Computed values

La<sub>3</sub>Al (111) surface [Pm-3m]; r2SCAN; surface energy per unit area: 0.79 J m-2
divanadium carbide (121) surface [Pbcn]; r2SCAN; surface energy per unit area: 3.12 J m-2
ScRh<sub>2</sub>Si (131) surface [Cmcm]; r2SCAN; surface energy per unit area: 1.85 J m-2
TcPdAl<sub>2</sub> (112) surface [P4/mmm]; r2SCAN; surface energy per unit area: 2.33 J m-2
Cu2HgSnS4 [I-42m], (112) surface; r2SCAN+rVV10; surface energy per unit area: 0.58 J m-2
NbNiAl (010) surface [Amm2]; r2SCAN; surface energy per unit area: 2.35 J m-2
Nb<sub>5</sub>Te<sub>4</sub> (120) surface [I4/m]; r2SCAN (remark: perhaps lowered by a distortion); surface energy per unit area: 0.40 J m-2
CsMoN2 [Pbcm], (110) surface; r2SCAN (remark: perhaps lowered by a distortion); surface energy per unit area: 0.56 J m-2
tetraarsenic tetraselenide (10-4) surface [P2<sub>1</sub>/c]; r2SCAN+rVV10; surface energy per unit area: 0.20 J m-2
perovskite calcium tantalum oxynitride (010) surface; r2SCAN; surface energy per unit area: 1.15 J m-2
Nb<sub>4</sub>O<sub>5</sub> (101) surface [P4<sub>2</sub>/nmc]; r2SCAN; surface energy per unit area: 1.81 J m-2
GdCu<sub>4</sub>Hg (311) surface [F-43m]; r2SCAN; surface energy per unit area: 1.44 J m-2
Cu<sub>3</sub>VSe<sub>2</sub>S<sub>2</sub> (110) surface [Cmm2]; r2SCAN (remark: may be polar); surface energy per unit area: 0.67 J m-2
K2ZnBr4 [P21/m], (10-1) surface; r2SCAN+rVV10; surface energy per unit area: 0.16 J m-2
Ag8Hg4CoGe3O16 [C2], (110) surface; r2SCAN; surface energy per unit area: 0.57 J m-2
Ti<sub>4</sub>VAl<sub>2</sub>CN<sub>2</sub> (01-12) surface [R3m]; r2SCAN; surface energy per unit area: 1.94 J m-2